1. SnGe4Si (space group P2_1, no. 4): MACE-MPA-0 (machine-learned potential) bulk modulus 64 GPa
2. RhIrAl2 (space group P4/mmm): PBE bulk modulus 213 GPa
3. Mn7Co (space group Im-3m, no. 229): PET-OMat-S (machine-learned potential) bulk modulus 129 GPa
4. In2GaAlSe6 (space group P-6m2): PBEsol bulk modulus 65 GPa